r²SCAN run on Zr3Rh2CuAl3 [P-62m] finished: unscreened free-electron (Drude) plasma energy = 3.35 eV, lowest of the three principal unscreened plasma energies = 1.77 eV, lowest plasmon excitation energy = 16.21 eV, solar absorptivity of the opaque material = 41 %, T_vis of a 10 nm film = 17 %, width of the energy range where the principal components of Re ε differ in sign = 0.29 eV